Simulation summary

crystal & space group & system & method & remark & result \\
\hline
Cl$_{3}$PZn$_{3}$ & Pm & - & DFT (r2SCAN) & - & theoretical density 3.281 g cm⁻³; nearest-neighbor distance averaged over all atoms 2.320 Å; unit-cell edge length a 6.432 Å; lattice constant b 3.943 Å; cell parameter along the c axis 6.658 Å; lattice angle β of the conventional cell 91.75 deg \\
Ca$_{4}$CdTe$_{5}$ & I4/mmm & - & DFT (PBEsol) & without LO-TO splitting & top zone-centre optical mode 186 cm⁻¹ \\
KTl2InBr4 & P2/m & - & PET-MAD-S 1.6 (machine-learned potential) & - & arithmetic mean of the Voigt and Reuss shear moduli 6.03 GPa; Hill Young's modulus E$_{H}$ 16.25 GPa; Poisson's ratio from the Hill-averaged bulk and shear moduli 0.348; v$_{L}$ (polycrystal) 2.276 km s⁻¹; v$_{t}$ (polycrystal) 1.100 km s⁻¹; Debye temperature from elastic constants 110.7 K \\
Ba$_{4}$S$_{2}$SeTe & Pmmm & - & DFT (r2SCAN) & - & longest S bond length in the first coordination shell 3.353 Å \\
BKS$_{4}$Si & I$\bar{4}$ & - & DFT (PBEsol) & without LO-TO splitting & top zone-centre optical mode 601 cm⁻¹ \\
CaIr$_{2}$Rh$_{2}$Y & Imm2 & - & PET-OMAD-S (machine-learned potential) & - & K$_{0}$ 166 GPa \\
NaIrSe2 & R3m & - & DFT (PBEsol) & - & Debye temperature from elastic constants 210.7 K \\
Au$_{2}$SiTe$_{4}$Zn & I$\bar{4}$ & - & hybrid DFT (HSE06) & - & ΔE$_{f}$ -0.2 eV per atom \\
ClCsF$_{6}$ & R$\bar{3}$ & - & vdW-DF3-opt1 & - & computed electronic band gap 3.4 eV \\
Hf2CAl & R3m & - & hybrid DFT (HSE06) & - & computed electronic band gap 0.0 eV \\
gamma-CMo & P$\bar{6}$m2 & ε$_{biax}$ = +3% in the (10$\bar{1}$0) plane & PET-OMAD-S (machine-learned potential) & - & min. optical phonon freq. at Γ (imag. as negative) 512.4 cm⁻¹ \\
CaHf$_{2}$N$_{4}$Sr & P4mm & - & DFT (r2SCAN) & - & ΔE$_{f}$ -1.6 eV per atom \\